{"formula": "surface reaction acac(ads) + O(ads) → CH3C(O)CHC(CH2)O(ads) + OH(ads) on Rh(211)", "case": "acac: acetylacetonate", "xc": "harmonic transition-state theory on rev-vdW-DF2", "remark": "this method missed its lab check on barriers; a lower path, on which other bonds change too, may exist; the barrier may be too low, as DFT didn't follow the whole path", "base-10 logarithm of the per-site forward rate constant in s⁻¹ at 200 °C and unit coverages": 3.1, "base-10 logarithm of the per-site forward rate constant in s⁻¹ at 300 °C and unit coverages": 4.5, "base-10 logarithm of the per-site forward rate constant in s⁻¹ at 400 °C and unit coverages": 5.5, "log10(k_rev/s⁻¹) at 300 °C, per site at unit coverages": 2.4}
{"formula": "the reaction Al(acac)* → Al* + acac* on Ru(10-11)", "case": "acac: acetylacetonate", "xc": "harmonic transition-state theory on optB88-vdW//rev-vdW-DF2", "remark": "the same calculation in rev-vdW-DF2 missed its lab check on barriers; the barrier may be too low, as DFT didn't follow the whole path", "log10 of the forward rate constant in s⁻¹ at 200 °C": -1.7, "log10 of the forward rate constant in s⁻¹ at 300 °C": 0.9, "log10 of the forward rate constant in s⁻¹ at 400 °C": 2.8, "log10(k_rev/s⁻¹) at 300 °C, per site at unit coverages": 3.5}
{"formula": "aq. reaction producing HCl + Ge(OH)2(GeH3)(OGeH3) from HOCl + Ge(OH)2(GeH3)2", "case": "undissociated molecules at 1 mol/L in pure water, no explicit solvent", "xc": "ωB97M-V/C-PCM//B3LYP-D4", "remark": "checked against only a few measurements", "Gibbs free energy of reaction at 25 °C [kJ mol⁻¹]": -292.0}
{"formula": "clean W(110) surface", "case": "tetrakis(dimethylamido)hafnium adsorbed on a full inhibitor layer of trimethoxy(phenyl)silane (bound by SiPh(OMe)3 → SiC9H13O3* + ½ H2; 1.3 per nm²), 1.48 nm² cell, gas at 10 Pa", "xc": "transition-state theory on optB88-vdW//r2SCAN+rVV10", "remark": "not checked against measurements; with estimated vibrations", "log10(θ) at adsorption-desorption equilibrium for the intact molecule, 250 °C, reactions ignored": -3.6}
{"formula": "amorphous InGaZnO4 of low density (4.75 g/cm³)", "case": "O atom (neighbours Ga at 1.83 Å (which has 4 O), Zn at 1.98 Å (4 O), In at 2.09 Å (5 O)), defect-free, quenched sample 7", "xc": "DFT (r2SCAN)", "remark": "not checked against measurements; a learned potential made the glass", "ΔEB(O 1s, initial state) with respect to the pristine-film O average [eV]": -0.03}
{"formula": "B3 AlP", "case": "point defect Ti_Al, charge +1, no free-carrier scattering, 1e20 defects/cm³", "xc": "r2SCAN + T-matrix and Boltzmann transport", "remark": "this method missed its lab check on dopants that give free carriers; the defect's scattering is probably a little low", "phononic thermal conductivity kph at 200 K [W/m-K]": 86.7, "phononic thermal conductivity kph at 400 K [W/m-K]": 46.5, "phononic thermal conductivity kph at 600 K [W/m-K]": 32.2}
{"formula": "(-111)-oriented monoclinic HfO2 after surface hydroxylation (2.3 × 10¹⁴ terminal and 2.3 × 10¹⁴ bridging OH groups/cm²)", "case": "surface Hf atom (bonded to 6 O; 2.1 Å below the adsorbate-free surface's top heavy atom) beside the adsorbed product of the step O-H* + (O)2Hf(NMe2)2* → (O)3Hf(NMe2)* + HNMe2 (earlier: Hf(NMe2)4 binds at O-H and loses NMe2 as HNMe2, then the grafted group loses NMe2 as HNMe2 to another O-H), coverage 0.76 per nm²", "xc": "r2SCAN ΔSCF on r2SCAN+rVV10 geometries", "remark": "its lab check passed, but had no case like this; its calibration, in a metal, may not carry over; the product may have lower forms; less sure for a transition metal in a compound", "EB(Hf 4f7/2) (adsorbate-free surface E_vac = 0, calibrated to one experimental line) [eV]": 21.30}
{"formula": "CCH2CHCCCH2CHC adsorbed on the Ir(111) surface", "xc": "rev-vdW-DF2", "Bader charge on the adsorbate (net) [e]": -0.87, "adsorbate-induced work function change, one adsorbate per 1.03 nm² [eV]": -1.27, "highest harmonic wavenumber of the adsorbate [1/cm]": 3057}
{"formula": "WSi2", "sg": "I4/mmm", "case": "(001) surface, C11b structure, 15.6 Å slab, relaxed in the 1×1 cell, cut between atomic planes 1.32 Å apart, with Si outermost on both sides", "xc": "DFT (r2SCAN)", "E_vac − EF [eV]": 4.6, "expt.": "WSi2 (I4/mmm): work function = 4.62 eV"}
{"formula": "pristine (0001) face of the α polymorph of Al2O3", "case": "ordered monolayer of the carboxylic acid C13H23F3O2 (R-COOH → RCOO* + H*, R = 12,12,12-trifluorododecyl, H* on a surface anion), 2.56 molecules per nm², 1 per cell", "xc": "rev-vdW-DF2", "number of gauche defects in the chains [per cell]": 0, "mean count of surface attachment bonds [per molecule]": 2, "average O(molecule)–Al(surface) bond distance [Å]": 1.89}
{"formula": "one Mo atom on free-standing pristine monolayer 1H-WSe2", "xc": "r2SCAN+rVV10", "remark": "not checked against measurements; assumes that the spin changes freely; a lower state that displaces an atom of the sheet isn't counted", "penetration barrier through the sheet from the most stable site [eV]": 1.37}
{"formula": "gaseous YCl2(SH)", "case": "name: dichloro(sulfanyl)yttrium", "xc": "binary-encounter-Bethe (BEB) theory on Hartree-Fock orbitals with an ωB97M-V threshold", "remark": "not checked against measurements; Hartree-Fock's electronic state may differ from DFT's", "peak value of the total electron ionisation cross-section Q_ion [Å²]": 14.1, "electron energy at the ionization cross section maximum [eV]": 67}